DFT results

Pd2AgHg in P4/mmm | r²SCAN | calculated density: 12.93 g/cc | decomposition energy (negative if stable): -9 meV per atom | cohesive energy (E_coh): 3.07 eV per atom | N(E_F): 0.22 per eV per atom
GaAlSb2 in P-4m2 | r2SCAN+rVV10 | calculated density: 4.90 g/cc | decomposition energy (negative if stable): 4 meV per atom | cohesive energy (E_coh): 3.31 eV per atom